Simulation summary

Ga1 Hf2 Ru5 Si2 (space group P4/mbm)
functional: r2SCAN
bare intraband plasma frequency ħω_p: 2.65 eV
smallest principal value of unscreened ħω_p: 1.79 eV
energy of the lowest plasmon mode: 21.30 eV
opaque-surface solar absorptance α$_{sol}$: 51 %
visible light transmittance of a 10 nm film: 21 %
spectral extent of optical hyperbolicity: 0.00 eV

Ca1 Ga2 Zn2 (space group I4/mmm)
functional: r2SCAN
Ca 3d partial density of states at the Fermi level per eV per Ca atom: 0.36
Zn 3d partial density of states at the Fermi level per eV per Zn atom: 0.011
Ga 4s partial density of states at the Fermi level per eV per Ga atom: 0.059
Ga 4p partial density of states at the Fermi level per eV per Ga atom: 0.37

As4 Ca1 Cu6 K2 O18 (space group C2)
functional: r2SCAN
electron effective mass m*: 6.20 m_0

F6 Fr2 La1 (space group P-62m)
functional: r2SCAN
calculated electronic band gap E$_g$ with SOC included: 0.00 eV

Au5As (space group Amm2)
functional: r2SCAN
shortest Au–As bond length: 2.85 Å
shortest Au–Au bond length: 2.87 Å

Ca3 La2 Si4 (space group P2$_1$/c)
functional: r2SCAN
mean Bader atomic volume of calcium: 14.7 Å3
mean Bader atomic volume of lanthanum: 25.9 Å3
mean Bader atomic volume of silicon: 35.0 Å3

Cu1 Ir1 Zr2 (space group Pmc2$_1$)
functional: r2SCAN
remark: metallic, and in good metals electrons carry most of the heat
bulk modulus divided by modulus of rigidity: 3.38
v$_l$: 4.63 km/s
speed of sound (transverse waves): 2.13 km/s
Debye sound velocity v$_D$: 2.40 km/s
Debye temperature θ$_D$: 272 K
minimal lattice thermal conductivity (k$_{min}$): 0.72 W/m-K

C$_7$H$_8$BBrO$_3$ (space group P-1)
functional: r²SCAN+rVV10
shortest H–O bond length: 0.97 Å
shortest C–H bond length: 1.08 Å
shortest B–O bond length: 1.36 Å
shortest C–O bond length: 1.36 Å
shortest C–C bond length: 1.38 Å
shortest C–Br bond length: 1.91 Å